DFT results

A Mo atom (bonded to 6 C) of intact adsorbed Mo(CO)6 on clean Cu(100) surface (coverage 0.99 per nm²) was studied in r2SCAN+rVV10 (remark: at best metastable, as a reacted form is lower), where its Mo-C bond length (min) equals 2.00 Å, its max. Mo-C bond distance equals 2.27 Å and its height h above the top non-H atom of the adsorbate-free slab equals 2.4 Å.